crystal; space group; case; method; remark; result
magnesium telluride; R3m; In_Mg center (site 1 of 3), 1 out of 21; PBEsol; doubtful: the moment doesn't fit the electron count, so bands are partly filled on this k-mesh; "M_tot per cell 0.750 μB; largest atomic spin magnetic moment 0.177 μB"
intermetallic Zr8Rh; I4/mmm; -; r²SCAN-L; -; density of electronic states g(E) within roughly 0.4 eV on either side of the Fermi level 1.450 states/eV per atom